## Ba2MoWO6 in Fm-3m, cubic
r2SCAN+SOC results
electronic density of states near the Fermi level (within about 0.4 eV): 0.206 states/eV per atom
largest atomic spin magnetic moment: 1.931 Bohr magnetons
magnitude of the largest atomic orbital magnetic moment: 0.070 Bohr magnetons

## SrMn2F6 in C2/m, (010) surface, 4.1 Å film
r2SCAN meta-GGA results
remark: not the ground state
E_vac − E_VBM: 5.24 eV

## Mn3Ni2 in P4/mmm, tetragonal
r2SCAN+rVV10 results
computed band gap: 0.00 eV

## SrLaTeSe in R3m, rhombohedral
PET-OMat-S (machine-learned potential) results
K0: 47 GPa

## Tl2SeSO4F2 in Pm, monoclinic
DD-PBE0 results
computed band gap: 5.88 eV

## ordered K0.4Li0.6I in C2/m, monoclinic, Mg replacing Li (Mg_Li) (4-fold site), 1 out of 9
HSE06 hybrid DFT results
cell length a: 15.89 Å
lattice parameter b: 4.610 Å
c lattice constant: 11.34 Å
average distance from the dopant site to its 4 nearest neighbors: 3.036 Å
volume change per atom: 2.967 %

## HfCo4Ge6(001) slab in I-42m, tetragonal, film thickness 12.8 Å
r2SCAN meta-GGA results
surface energy: 1.29 J/m^2

## SrRhBi(010) slab in P2_1/m, monoclinic, film thickness 9.0 Å
PET-OMat-S (machine-learned potential) results
surface energy: 0.69 J/m^2

## Pd3V2S8 in P-3m1, sheet, 3 layers
vdW-DF results
electron affinity: 5.35 eV

## Pd3Ga in P63/mmc
r2SCAN meta-GGA results
electronic density of states near the Fermi level (within about 0.4 eV): 0.763 states/eV per atom
C11: 196.5 GPa
C12: 175.1 GPa
C13: 141.7 GPa
C33: 267.1 GPa
C44: -6.17 GPa

## Hg3Zn4Te7 in Cm, monoclinic, Al replacing Zn (Al_Zn) (site 1 of 4), 1 out of 12
r2SCAN meta-GGA results
cell length a: 7.711 Å
lattice parameter b: 4.495 Å
c lattice constant: 25.75 Å
average distance from the dopant site to its 4 nearest neighbors: 2.685 Å
volume change per atom: 1.026 %

## CoPd(10-11) slab in R-3m, rhombohedral, film thickness 9.1 Å
GAM results
E_vac − EF: 4.61 eV